First-principles data

When the reaction CH3S* + H2O → MeSH + OH* at a full inhibitor layer of methanethiol (bound by MeSH → CH3S* + ½ H2; 8.1 per nm²) on clean (110) facet of W (1.48 nm² slab cell, gas phase at 10 Pa) is calculated with transition-state theory on r2SCAN+rVV10 (remark: this method missed its lab check on layers' densities and losses; a higher saddle may lie on the way; other bonds change too; the loss may only thin the layer), the log10 of the site-normalized net reaction rate in s⁻¹ at 150 °C, with competing channels neglected is -12.9, the log10 of the site-normalized net reaction rate in s⁻¹ at 250 °C, with competing channels neglected is -10.4, the log10 of the site-normalized net reaction rate in s⁻¹ at 350 °C, with competing channels neglected is -8.6 and the log10 of the site-normalized net reaction rate in s⁻¹ at 450 °C, with competing channels neglected is -7.3. When the reaction Ge-H* + HfCl4 → Ge-Cl* + HfHCl3 on H-terminated Ge(100)-(2×1), one H per surface dimer atom (1.28 nm² slab cell, gas phase at 10 Pa) is calculated with transition-state theory on optB88-vdW//r2SCAN+rVV10 (remark: r2SCAN+rVV10 missed its lab check on sticking probabilities), the log10 of the site-normalized net reaction rate in s⁻¹ at 150 °C, with competing channels neglected is -8.9, the log10 of the site-normalized net reaction rate in s⁻¹ at 250 °C, with competing channels neglected is -6.3, the log10 of the site-normalized net reaction rate in s⁻¹ at 350 °C, with competing channels neglected is -4.8 and the log10 of the site-normalized net reaction rate in s⁻¹ at 450 °C, with competing channels neglected is -4.0.